Computed values

crystal, space group, case, method, remark, result
the reaction MoCp(CO)2(NO)* → Mo(cyclo[CCHCHCHCH])(CO)2(NO)* + H* on Mo(110), -, -, harmonic transition-state theory on RPBE//rev-vdW-DF2, it probably has a faster way to split, log₁₀ of the forward rate constant kf (s⁻¹) at 200 °C -10.5; log₁₀ of the forward rate constant kf (s⁻¹) at 300 °C -6.5; log₁₀ of the forward rate constant kf (s⁻¹) at 400 °C -3.6; log10 of the reactive sticking coefficient at 300 °C 0.0
gas-phase reaction AuMe(PH3) → AuMe + PH3, -, -, PBE0-D3(BJ), -, "Au-P bond length to the leaving ligand in the reactant 2.275 Å; total Wiberg-Mayer bond order to the leaving ligand 0.48; inverse compliance constant of the breaking bond 166 N/m; q_Bader(leaving ligand) in the reactant 0.28 e; vertical bond dissociation energy, electronic energy only 159 kJ mol⁻¹"
gaseous CoCl(CO)2⁺, -, "quartet, cation of: dicarbonylchlorocobalt", r²SCAN-D4//ωB97X-D3(BJ), -, electronic energy of the doublet relative to the quartet 0.09 eV
gaseous Hdmpd, -, "10 Pa in 100 Pa of N2, Hdmpd: 2,4-dimethyl-1,3-pentadiene, dmpd: 2,4-dimethylpentadienyl", unimolecular rate theory on CCSD(T)//PBE0-D3(BJ), the same calculation in ωB97M-V missed its lab check on main-group rates; faster routes may be missing, decadic logarithm of the maximum total rate coefficient for single-step unimolecular decomposition in s⁻¹ at 100 °C -31.9; decadic logarithm of the maximum total rate coefficient for single-step unimolecular decomposition in s⁻¹ at 200 °C -21.1; decadic logarithm of the maximum total rate coefficient for single-step unimolecular decomposition in s⁻¹ at 300 °C -14.0; decadic logarithm of the maximum total rate coefficient for single-step unimolecular decomposition in s⁻¹ at 400 °C -9.1; temperature at which the upper bound on the total single-step unimolecular decomposition rate constant reaches 0.01 s⁻¹ 620 °C
wurtzite ZnO, P63mc, "Ni substituting for Zn, q = +1, S = 3/2, n_def = 1×10²⁰ cm⁻³, without phonon–carrier scattering, orientational average", HSE06 (partly with r²SCAN force constants) + T-matrix and Boltzmann transport, the same calculation in r2SCAN missed its lab check on dopants that give free carriers; leaves out scattering by the defect's spin or reorientation, "κL (300 K, defect mass perturbation only) 54.0 W m⁻¹ K⁻¹"
a free-standing (001) film of 4 cation layers cut from antipolar orthorhombic (Pbca) HfO2, -, "indexed on a 10.0 × 5.2 × 5.0 Å cell, bare", one-shot HSE06 on r²SCAN+rVV10 orbitals and geometries, this method missed its lab check; the k-mesh can miss a band edge, mean bulk-based ionization potential (IP) of the top and bottom surfaces 7.52 eV
cubic CoSi, P213, "F at a vacancy trap on the Co sublattice, nearest neighbors of F: 1 Si", r²SCAN, -, shortest fluorine-silicon distance 1.73 Å; F–vacancy distance (vacancy on the nearest ideal Co site) 0.82 Å
reaction Ti(CH3CH(CH3)O)2* → Ti(CH3CH(CH3)O)(CH3C(CH3)O)* + H* on Al-terminated Al3Ti(110), -, -, rev-vdW-DF2, "this method missed its lab check; the barrier may be too low, as DFT didn't follow the whole path", "forward barrier Ea,fwd, referenced to the adsorbed reactant 0.89 eV"
silicon (100)-(2×1) surface with one NH2 group and one hydrogen atom per dimer and the groups lined up on one side of the row, -, "band of the bend of NH bonded to two Si (mixed with the wag of NH2 bonded to Si; the lower in wavenumber of 2 such; one mode per cell) at the reacting site after the step N-H* + SiMe3(NMe2) → N-SiMe3* + HNMe2, A_cell = 1.2 nm²", r²SCAN+rVV10, the product may have lower forms, contribution of the assigned motion to the band 54 %
gaseous SnCl4(NCMe), -, name: (acetonitrile)tetrachlorotin, ωB97X-D3(BJ), -, zero-point vibrational energy 1.420 eV
"amorphous multicomponent oxide with In, Ga and Zn cations in a mole ratio of 1:4:1", -, "O atom (bonded to 1 In and 2 Ga at 1.89 to 2.18 Å), non-defective cell, melt-quench realization 1", r²SCAN, such values missed their lab check; a learned potential made the glass, C_Q (e²qQ/h) of ¹⁷O 3.84 MHz; electric-field-gradient (EFG) asymmetry η 0.54
the gas-phase addition RuO4 + HCHO → RuO2(HCOO)(OH), -, -, ωB97X-D3(BJ), -, S(products) − S(reactants) at 298 K and 1 bar -133.8 J/(mol K); ΔZPE of reaction 12.4 kJ mol⁻¹